Simulation summary

| formula | symmetry | case | method | result |
|---|---|---|---|---|
| alpha-PbF2 | Pnma | carriers: both | HSE06 with spin-orbit coupling where it matters | effective mass of electrons 1.02 mₑ |
| Ag4Ba4Li2K2Po3Te9 | Pmm2 | - | r²SCAN | formation enthalpy -1.08 eV atom⁻¹ |
| KGeB6 | Cmce | - | r²SCAN | cell volume per atom 12.6 A^3/atom |
| TiCu2Te3 | Pmmn | - | r²SCANh | formation enthalpy -0.51 eV atom⁻¹ |